First-principles data

With r2SCAN, we obtain for K2TeO3 (potassium tellurite) in P321 a lowest optical phonon at the zone centre (negative if imaginary) of 69.07 cm⁻¹, a mean electronic relative permittivity of 2.705, a long-wavelength refractive index (mean over directions) of 1.645 and a birefringence (extraordinary less ordinary index) of -0.056.

Calculations on LaLi5F8 in I-4m2 with r2SCAN yield a lowest optical phonon at the zone centre (negative if imaginary) of -46.36 cm⁻¹.

With MACE-MPA-0 (machine-learned potential), we obtain for HfZrO in P3m1 a lowest optical phonon at the zone centre (negative if imaginary) of 95.55 cm⁻¹.

Calculations on ZrRuFeGe in F-43m with HSE06 yield a lowest optical phonon at the zone centre (negative if imaginary) of 190.6 cm⁻¹.

With r2SCAN, we obtain for Pt6SnPb5 in R32 (biaxially strained by -1.5% in the (0001) plane) a lowest optical phonon at the zone centre (negative if imaginary) of 54.33 cm⁻¹.

Calculations on In2Ga3As3Sb2 in R3m (on the lattice of In2Ga3P3Sb2) with MACE-MPA-0 (machine-learned potential) yield a lowest optical phonon at the zone centre (negative if imaginary) of 25.37 cm⁻¹.

Calculations on Ni3In in Pm-3m (uniaxial strain ε = +2.4% along [001]) with HSE12 yield a lowest optical phonon at the zone centre (negative if imaginary) of 151.2 cm⁻¹.

With PBEsol, we obtain for ZnGePAs in I212121 a lowest optical phonon at the zone centre (negative if imaginary) of 77.88 cm⁻¹, a mean lattice thermal conductivity at 300 K of 20.27 W/(m K) and a mean lattice thermal conductivity at 300 K with a single isotope of each element of 21.10 W/(m K).

With r2SCAN, we obtain for AgCuZnGeTe4 in I-4 (biaxially strained by -1.5% in the (001) plane) a lowest optical phonon at the zone centre (negative if imaginary) of 40.66 cm⁻¹.

With r2SCAN, we obtain for SrNiSi in P4/nmm (biaxially strained by -1% in the (001) plane) a lowest optical phonon at the zone centre (negative if imaginary) of 85.56 cm⁻¹.

With r2SCAN, we obtain for Li2CaGeSe2S2 in Fmm2 a lowest optical phonon at the zone centre (negative if imaginary) of 97.32 cm⁻¹.

With SevenNet-0 (machine-learned potential), we obtain for CsLaTl2I6 in R3 a lowest optical phonon at the zone centre (negative if imaginary) of 17.96 cm⁻¹.

Calculations on InAlGa2TeSe3 in Cm with PET-MAD-S 1.6+D3(BJ) (machine-learned potential) yield a lowest optical phonon at the zone centre (negative if imaginary) of 48.84 cm⁻¹.

With PET-OMAD-S (machine-learned potential), we obtain for CuSbTe in Pnma a lowest optical phonon at the zone centre (negative if imaginary) of 26.34 cm⁻¹, a mean lattice thermal conductivity at 300 K of 4.881 W/(m K) and a mean lattice thermal conductivity at 300 K with a single isotope of each element of 4.930 W/(m K).

Calculations on LaAuGa6 in P4/mmm (-2% biaxial strain in the (100) plane) with r2SCAN yield a lowest optical phonon at the zone centre (negative if imaginary) of 46.34 cm⁻¹.

Calculations on CaAl2S4 (calcium thioaluminate) in R-3m ([1-100]–[0001] shear strain: +1.5%) with PBEsol+D3(BJ) yield a lowest optical phonon at the zone centre (negative if imaginary) of 44.51 cm⁻¹.

With PBEsol, we obtain for TiRh2Al3 in P4/mmm (+1.5% (001) biaxial strain, out-of-plane dimension fixed) a lowest optical phonon at the zone centre (negative if imaginary) of 110.1 cm⁻¹.

With MACE-MPA-0 (machine-learned potential), we obtain for Mg2WRh3 in P4/mmm a lowest optical phonon at the zone centre (negative if imaginary) of 74.71 cm⁻¹.

Calculations on LaZrN2I in P21/m (at 2 GPa) with r2SCAN yield a lowest optical phonon at the zone centre (negative if imaginary) of 53.66 cm⁻¹.

Calculations on LaLuZrGa2 in I-4m2 (at 8 GPa) with PBEsol yield a lowest optical phonon at the zone centre (negative if imaginary) of 86.90 cm⁻¹.

With PET-OMat-S (machine-learned potential), we obtain for Ta4CoSi in I422 a lowest optical phonon at the zone centre (negative if imaginary) of 72.55 cm⁻¹.

Calculations on B4P2AsSb in Pmm2 (at 20 GPa) with PBEsol yield a lowest optical phonon at the zone centre (negative if imaginary) of 131.6 cm⁻¹, a mean lattice thermal conductivity at 300 K of 269.8 W/(m K) and a mean lattice thermal conductivity at 300 K with a single isotope of each element of 325.2 W/(m K).

With AM05, we obtain for ordered Mg0.75Zn0.25Te in P-43m a lowest optical phonon at the zone centre (negative if imaginary) of 53.17 cm⁻¹, a mean electronic relative permittivity of 6.184, a long-wavelength refractive index (mean over directions) of 2.487 and a birefringence (extraordinary less ordinary index) of 0.000.

Calculations on Sc3NiCu2 in Cmmm with r2SCAN yield a lowest optical phonon at the zone centre (negative if imaginary) of 47.64 cm⁻¹.